DFT results

r²SCAN, of the electrons alone, at long wavelengths gives normal spinel MgIn2S4 a Δn of 0.000 and a refractive index of 2.368.